* kesterite-type Cu₂ZnSnS₄, neutral Zn-on-Sn antisite, 32-atom supercell, referenced to the pure elements: GGA-PBEsol defect formation energy 0.1 eV